{"formula": "AgCu2Se2", "sg": "#14", "xc": "r2SCAN+rVV10", "magnetic moment [μB/atom]": 0.00}
{"formula": "SmBe2ScS5", "sg": "#62", "xc": "r2SCAN+rVV10", "remark": "4f moments left out", "magnetic moment [μB/atom]": 0.00}
{"formula": "BaMnTaN3", "sg": "#33", "xc": "r²SCAN", "magnetic moment [μB/atom]": 0.00}
{"formula": "Mn3RuGaSb5", "sg": "#156", "xc": "r2SCAN+rVV10", "magnetic moment [μB/atom]": 0.00}
{"formula": "K2O", "sg": "#70", "xc": "r²SCAN", "magnetic moment [μB/atom]": 0.00}
{"formula": "NaRu3O8", "sg": "#164", "xc": "r²SCAN", "remark": "the magnetic order is undecided", "magnetic moment [μB/atom]": 0.00}
{"formula": "Eu3Dy2Si3", "sg": "#35", "xc": "r²SCAN", "remark": "4f moments left out; the magnetic order is undecided", "magnetic moment [μB/atom]": 2.76}
{"formula": "Sr2Cu3O5", "sg": "#71", "xc": "r2SCAN+U", "magnetic moment [μB/atom]": 0.00}
{"formula": "Ir2AsO5", "sg": "C2/m", "xc": "r2SCAN+rVV10", "magnetic moment [μB/atom]": 0.00}
{"formula": "K2Pt3HfTe2S4", "sg": "#12", "xc": "r2SCAN+rVV10", "magnetic moment [μB/atom]": 0.00}
{"formula": "AlO(OH)", "sg": "#31", "xc": "r2SCAN+rVV10", "magnetic moment [μB/atom]": 0.00}
{"formula": "Mg2In", "sg": "#65", "xc": "r²SCAN", "magnetic moment [μB/atom]": 0.00}
{"formula": "Sr4CoP3", "sg": "#11", "xc": "r²SCAN", "magnetic moment [μB/atom]": 0.00}
{"formula": "LiBa2Sr2AlMo2O12", "sg": "#141", "xc": "r²SCAN", "magnetic moment [μB/atom]": 0.00}
{"formula": "Sc8Ni5Ga3", "sg": "#221", "xc": "GGA-PBEsol", "magnetic moment [μB/atom]": 0.00}
{"formula": "CoFe3In3SnO12", "sg": "#36", "xc": "r2SCAN+U", "remark": "the magnetic order is undecided", "magnetic moment [μB/atom]": 0.10}
{"formula": "B3PS2", "sg": "R3m", "xc": "r2SCAN+rVV10", "magnetic moment [μB/atom]": 0.00}
{"formula": "Hg3BeSe4", "sg": "#121", "xc": "r2SCAN+rVV10", "magnetic moment [μB/atom]": 0.00}
{"formula": "CuCr4VS8", "sg": "F-43m", "xc": "r²SCAN", "magnetic moment [μB/atom]": 1.00}
{"formula": "C15 CaIr2", "xc": "r²SCAN", "magnetic moment [μB/atom]": 0.15}
{"formula": "GaSiSb", "sg": "#109", "xc": "r2SCAN+rVV10", "magnetic moment [μB/atom]": 0.00}
{"formula": "BiPa2S6", "sg": "C2/m", "xc": "r2SCAN+rVV10", "remark": "the magnetic order is undecided", "magnetic moment [μB/atom]": 0.11}
{"formula": "Cu3ZnO4", "sg": "#2", "xc": "r²SCAN", "magnetic moment [μB/atom]": 0.00}
{"formula": "Sr5O3", "sg": "R-3m", "xc": "r²SCAN", "magnetic moment [μB/atom]": 0.00}
{"formula": "V2As2O7", "sg": "#109", "xc": "r2SCAN+U", "magnetic moment [μB/atom]": 0.00}
{"formula": "Pb3TiO4", "sg": "#160", "xc": "r2SCAN+U+rVV10", "magnetic moment [μB/atom]": 0.00}
{"formula": "La6VN", "sg": "P2/c", "xc": "r²SCAN", "magnetic moment [μB/atom]": 0.00}
{"formula": "SrCu3O3", "sg": "#38", "xc": "r²SCAN", "remark": "the magnetic order is undecided", "magnetic moment [μB/atom]": 0.14}
{"formula": "YScHfSe5", "sg": "P1", "xc": "r2SCAN+rVV10", "magnetic moment [μB/atom]": 0.00}
{"formula": "TiNi", "sg": "#9", "xc": "r²SCAN", "remark": "the magnetic order is undecided", "magnetic moment [μB/atom]": 0.00}
{"formula": "Zn2ZrO4", "sg": "Pbca", "xc": "r²SCAN", "magnetic moment [μB/atom]": 0.00}
{"formula": "Pt3C", "sg": "P-1", "xc": "r²SCAN", "magnetic moment [μB/atom]": 0.12}